First-principles data

rev-vdW-DF2 run on interstitial Si inside the layer in free-standing monolayer 2H-MoS2 (remark: the same atoms are lower as another defect; such values missed their lab check) finished: transition level above valence band (+1/0) = 0.09 eV, transition level below conduction band (+1/0) = 1.64 eV, transition level relative to the vacuum level (+1/0) = -6.07 eV, transition level above valence band (0/-1) = 1.70 eV, transition level below conduction band (0/-1) = 0.03 eV, transition level relative to the vacuum level (0/-1) = -4.46 eV